Simulation summary

Calculations on an additional C atom in a-Ir₄₅Ta₅₅ (in one cell, at the highest saddle of the easiest endless path, with nearby atoms Ir 1.99, Ta 2.06, Ta 2.12 Å away) with r²SCAN (remark: a learned potential made the glass) yield an imaginary vibrational frequency of C in the fixed host (lowest of three modes) of 238 cm⁻¹, a vibrational frequency of C in the fixed host (middle of three modes) of 473 cm⁻¹ and a vibrational frequency of C in the fixed host (highest of three modes) of 750 cm⁻¹.